compound	symmetry	case	functional	remark	result
silicon carbide	P6$_{3}$mc	Ti substituting for Si at the (0001) single Shockley-type stacking fault, (3,1) in Zhdanov notation,, 4H, Zhdanov notation read toward the Si face, charge state 0, relative to the same defect on the bulk cubic site	r²SCAN (VASP)	not checked against measurements	site energy (0.9 Å from the fault's middle towards the anion face, in cubic stacking) 0.102 eV; site energy (1.6 Å from the fault's middle towards the cation face, in hexagonal stacking) 0.087 eV; site energy (3.5 Å from the fault's middle towards the anion face, in cubic stacking) 0.006 eV; site energy (4.1 Å from the fault's middle towards the cation face, in hexagonal stacking) -0.009 eV; site energy (14.2 Å from the fault's middle towards the cation face, in hexagonal stacking) 0.111 eV
silicon	Fd$\bar{3}$m	Ge_Si at the ESF on the (111) plane, charge q = 0, vs. the same site in the bulk crystal	HSE06 on r²SCAN geometries (VASP)	not checked against measurements	site energy (1.2 Å from the fault's middle, in cubic stacking) 0.006 eV; site energy (2.0 Å from the fault's middle, in hexagonal stacking) -0.014 eV; site energy (4.3 Å from the fault's middle, in hexagonal stacking) -0.014 eV
gallium arsenide	F$\bar{4}$3m	S_As at the ESF on the (111) plane, +1 charge state, referenced to the corresponding bulk site on the energetically favored side of the polar fault	PBEsol on rescaled r²SCAN geometries (VASP)	not checked against measurements; uncertain by about 0.005 eV from the potential step across the fault	site energy (1.2 Å from the fault's middle towards the cation face, in cubic stacking) -0.001 eV; site energy (2.0 Å from the fault's middle towards the anion face, in hexagonal stacking) -0.021 eV; site energy (4.5 Å from the fault's middle towards the cation face, in hexagonal stacking) -0.021 eV
germanium	Fd$\bar{3}$m	Te_Ge at the ESF on the (111) plane, charge q = 0, vs. the same site in the bulk crystal	HSE06 on r²SCAN geometries (VASP)	not checked against measurements; the reference site may not be converged; a lower structure may be missing	site energy (1.2 Å from the fault's middle, in cubic stacking) -0.386 eV; site energy (2.0 Å from the fault's middle, in hexagonal stacking) -0.180 eV; site energy (5.3 Å from the fault's middle, in cubic stacking) -0.381 eV
Ru	Fm-3m	In on Ru's site at the intrinsic stacking fault on (111), relative to its site in the bulk	r²SCAN (VASP)	not checked against measurements; the reference site may not be converged	site energy (1.1 Å from the fault's middle, in hexagonal stacking) 0.768 eV; site energy (3.2 Å from the fault's middle, in cubic stacking) 0.194 eV; site energy (5.4 Å from the fault's middle, in cubic stacking) -0.091 eV; site energy (9.8 Å from the fault's middle, in cubic stacking) -0.049 eV
gallium phosphide	F$\bar{4}$3m	P-site N at the (111) ISF, charge q = 0, vs. the same site in the bulk crystal	HSE06 on r²SCAN geometries (VASP)	not checked against measurements	site energy (0.4 Å from the fault's middle towards the anion face, in hexagonal stacking) 0.022 eV; site energy (2.8 Å from the fault's middle towards the cation face, in hexagonal stacking) 0.014 eV; site energy (5.9 Å from the fault's middle towards the cation face, in cubic stacking) 0.006 eV
aluminum	Fm$\bar{3}$m	Sb substituting for Al at the (111) coherent twin boundary, with respect to the same site in the bulk	r²SCAN (VASP)	not checked against measurements	site energy (0.0 Å from the fault's middle, in hexagonal stacking) -0.110 eV; site energy (2.3 Å from the fault's middle, in cubic stacking) -0.013 eV; site energy (4.6 Å from the fault's middle, in cubic stacking) -0.012 eV; site energy (6.9 Å from the fault's middle, in cubic stacking) -0.008 eV
indium phosphide	F$\bar{4}$3m	In-site Tl at the (111) ISF, charge q = 0, vs. the same site in the bulk crystal	PBEsol on rescaled r²SCAN geometries (VASP)	not checked against measurements	site energy (0.4 Å from the fault's middle towards the cation face, in hexagonal stacking) 0.010 eV; site energy (3.0 Å from the fault's middle towards the anion face, in hexagonal stacking) 0.001 eV